First-principles data

An O atom (bonded to H and C, and to Rh of the surface) of intact adsorbed tBuOH on adsorbate-free Rh (111) facet (coverage = 1.01/nm2) was studied in r2SCAN ΔSCF on r2SCAN+rVV10 geometries (remark: its lab check passed, but had no case like this), where its O 1s BE (vs. EF, one-point calibration to experiment) equals 532.61 eV.
the aqueous oxidation of the Si-Ge bond of Si(GeH3)3-GeH3 (a cluster model of SiGe) by H2O2 with F⁻ (3 further explicit waters, etchant at 1 mol/L, its parts already together, multistep oxidation) was studied in PBE0-D3(BJ)/SMD//B3LYP-D4 (remark: this method missed its lab check; the change with temperature is unreliable; ωB97M-V's barriers for Ge and SiGe are far above those from measured etch rates), where its decadic logarithm of the Eyring–Polanyi rate per bond in s⁻¹ at 80 °C with the pre-formed etchant complex at 1 mol dm⁻³ equals -4.4.
Within r2SCAN, Sn substituting for Ru at the Σ3 (111)[1-10] symmetric tilt grain boundary in RuAl with the CsCl structure (1 solute atom per 0.62 nm²) (remark: not checked against measurements; a lower, rearranged form isn't counted; may depend strongly on the coverage; the fracture surfaces are metastable) is found to have a Rice-Wang change in work of separation per solute atom, solute at its most stable site on either fracture surface (negative if embrittling) of -3.20 eV, a change in ideal work of separation per area, solute in its most stable free-surface site on either side of -0.83 J/m² and a FS segregation energy of the solute from a substitutional site in bulk RuAl, minimum-energy site on either fracture surface (negative = bound) of -3.23 eV.
Co on Zr's site in monoclinic ZrO2 in P21/c (charge -2, spin 3/2, about C1 symmetry, nucleus: O with 2 Zr at 1.97 to 2.09 Å and 1 Co at 2.06 Å, 2.06 Å from the atom with the most spin) was studied in HSE06, where its principal component of A(¹⁷O) with the smallest absolute value equals -9.63 MHz, its ¹⁷O principal hyperfine coupling constant (middle by magnitude) equals -11.0 MHz, its ¹⁷O principal hyperfine coupling constant (largest in magnitude) equals -17.2 MHz and its core correction A1c to the ¹⁷O Fermi-contact hyperfine coupling equals 1.53 MHz.